Simulation summary

Task: estimate the rev-vdW-DF2 result for Al4TeSeS2 (Cm) (remark: doubtful).
Answer: direction-averaged hole mass mh (harmonic mean) 0.400 m₀

Task: estimate the DFT-r2SCAN result for a Hg substitutional on Al in Heusler TaCo2Al (1/8 substitution).
Answer: DOS within ~0.4 eV of EF 0.264 states/eV per atom, electron spin polarization in an energy window around EF 81.97 %, net spin magnetization integrated over the cell 15 μ_B and maximum site-projected spin moment 1.138 μ_B